First-principles data

gaseous CFBr3 (name: tribromofluoromethane) was studied in G0W0@ωB97X-D3(BJ)//ωB97X-D3(BJ) (remark: not checked against measurements), where its BE of occupied level 8 (levels counted from the highest, degeneracies grouped) equals 21.5 eV, its BE of occupied level 9 (levels counted from the highest, degeneracies grouped) equals 25.2 eV, its BE of occupied level 10 (levels counted from the highest, degeneracies grouped) equals 27.3 eV and its BE of occupied level 11 (levels counted from the highest, degeneracies grouped) equals 39.3 eV.
Within HSE06, a Si vacancy near the interface of Si2N2O on Si(001) (5.2 Å into the Si from interface 1, at a site bonded to 4 Si) (remark: one site in one model; one charge is only metastable; this method missed its lab check; includes rebonding) is found to have an offset ΔQ of the potential energy minima in the configuration coordinate diagram, +2/0 of 10.7 amu^½ Å.